- Fe2WCSn (P4/mmm), +1% biaxial strain in the (001) plane: DFT-LDA (remark: doubtful) magnetocrystalline anisotropy (positive for an easy axis) 0.065 meV/atom, magnetocrystalline anisotropy per volume (positive for an easy axis) 0.836 MJ/m³
- LaFe₂Sn (P6₃/mmc, hexagonal), constrained to the LaFe₂Ge lattice: DFT-LDA (remark: doubtful: the result may have an error that comes from the set-up or the analysis) magnetocrystalline anisotropy (positive for an easy axis) 0.011 meV/atom, magnetocrystalline anisotropy per volume (positive for an easy axis) 0.103 MJ/m³